BaSr3Ca2 (Cmcm); r²SCAN; avg. Bader charge (Ba) 0.33 e; avg. Bader charge (Sr) 0.27 e; avg. Bader charge (Ca) -0.45 e
PuRu3C (Pm-3m); r²SCAN; avg. Bader charge (Pu) 1.33 e; avg. Bader charge (Ru) -0.09 e; avg. Bader charge (C) -1.06 e
K2ZrI6 (R-3); r²SCAN+rVV10; avg. Bader charge (K) 0.86 e; avg. Bader charge (Zr) 2.06 e; avg. Bader charge (I) -0.63 e
WS2 (P-6m2); r²SCAN+rVV10; avg. Bader charge (W) 1.46 e; avg. Bader charge (S) -0.73 e
CaIn5 (Immm); r²SCAN; avg. Bader charge (Ca) 1.32 e; avg. Bader charge (In) -0.26 e
C4H20N4O6P2Zn (P2_1/c); r²SCAN+rVV10; avg. Bader charge (N) -1.14 e; avg. Bader charge (H) 0.32 e; avg. Bader charge (Zn) 1.31 e; avg. Bader charge (C) -0.32 e; avg. Bader charge (P) 3.41 e; avg. Bader charge (O) -1.44 e
CaZn2 (Fd-3m); r²SCAN; avg. Bader charge (Ca) 1.29 e; avg. Bader charge (Zn) -0.65 e
Na2LaYTe4 (P2/m); r²SCAN+rVV10; avg. Bader charge (Na) 0.86 e; avg. Bader charge (La) 1.74 e; avg. Bader charge (Y) 1.89 e; avg. Bader charge (Te) -1.34 e
Pd5Se (C2/m); r²SCAN; avg. Bader charge (Pd) 0.00 e; avg. Bader charge (Se) -0.01 e
Ba7Mn8V2O10F23 (Cmmm); r²SCAN+U; avg. Bader charge (Ba) 1.73 e; avg. Bader charge (Mn) 1.74 e; avg. Bader charge (V) 2.26 e; avg. Bader charge (O) -1.13 e; avg. Bader charge (F) -0.83 e
BaMg2RhZn (P4/mmm); r²SCAN; avg. Bader charge (Ba) 1.11 e; avg. Bader charge (Mg) 1.19 e; avg. Bader charge (Rh) -3.25 e; avg. Bader charge (Zn) -0.24 e
V2P4S13 (P-1); r²SCAN+rVV10; avg. Bader charge (V) 1.53 e; avg. Bader charge (P) 1.57 e; avg. Bader charge (S) -0.72 e
K4ReO4 (C2/m); r²SCAN; avg. Bader charge (K) 0.82 e; avg. Bader charge (Re) 1.75 e; avg. Bader charge (O) -1.26 e
CaCuZnSn2 (I-4m2); r²SCAN; avg. Bader charge (Ca) 1.42 e; avg. Bader charge (Cu) -0.22 e; avg. Bader charge (Zn) 0.03 e; avg. Bader charge (Sn) -0.61 e
Ca2AuSi2 (C2/m); r²SCAN; avg. Bader charge (Ca) 1.40 e; avg. Bader charge (Au) -1.32 e; avg. Bader charge (Si) -0.74 e
PdIn6Ge2 (P-62m); r²SCAN; avg. Bader charge (Pd) -0.89 e; avg. Bader charge (In) 0.35 e; avg. Bader charge (Ge) -0.60 e